Cd2LaInSi (I4mm) by DFT-PBEsol -> electronic DOS in a window of about ±0.2 eV centered on the Fermi energy 0.526 states/eV per atom
LaSbS (P4/nmm) by PET-MAD-S 1.6 (machine-learned potential) -> Hill-averaged shear modulus G_H 38.65 GPa, Hill Young's modulus E_H 98.14 GPa, maximum zone-centre phonon frequency ω_max of the modelled cell 219.6 cm-1, Poisson's ratio ν_H in the Hill approximation 0.270, longitudinal sound velocity v_l (polycrystalline) 4.491 km/s, aggregate shear-wave velocity V_S 2.522 km/s
CrHgTe4 (P2/m) by mTASK -> net magnetic moment μ 0.00 μB/atom
Ni₃AuCu₂Sn₂ (Amm2), uniaxial [001] strain of +3%, laterally clamped by SevenNet-l3i5 (machine-learned potential) -> E(ε) − E(0) 6.073 meV per atom, applied uniaxial stress (σ > 0 for tension) 4.313 GPa